Simulation summary

Crystal; Symmetry; Method; Bulk modulus K [GPa]
YNi2Ge2; I4/mmm, #139; DFT-r2SCAN; 130
Ti4NiZn5; P4/mmm, #123; DFT-r2SCAN; 122
BaYMn4P4; P4/mmm, #123; DFT-r2SCAN; 62
CuTaNbTe4; Pm; DFT-r2SCAN; 62
TiPdZn6; P4/mmm, #123; DFT-r2SCAN; 121
Ca4Mg3Ir2; C2/m, #12; DFT-r2SCAN; 36
Mg8NiSn2; Immm, #71; DFT-r2SCAN; 49
BaNd2CoS5; I4/mcm, #140; DFT-r2SCAN; 67